Computed values

formula, case, method, remark, result
O vacancy with added N near the interface of amorphous Al2O3 on β-Ga2O3(-201), 0.7 Å into the a-Al2O3 from interface 2, r²SCAN, one site in one model; the same calculation in HSE06 missed its lab check, thermodynamic transition level ε(0/-1) relative to the β-Ga2O3 VBM 1.57 eV
an O vacancy near the interface of amorphous SiO2 on β-Ga2O3(-201), "5.8 Å into the amorphous SiO2 from interface 2, at a site bonded to 2 Si", HSE06, one site in one model; not converged with the cell's size; this method missed its lab check, "thermodynamic transition level ε(+2/0) relative to the β-Ga2O3 VBM 2.67 eV; transition level below conduction band of β-Ga2O3 (+2/0) 1.52 eV; E(+2/0) − EV, with EV of amorphous SiO2 3.21 eV; CTL (+2/0) depth below the a-SiO2 CBM 4.26 eV"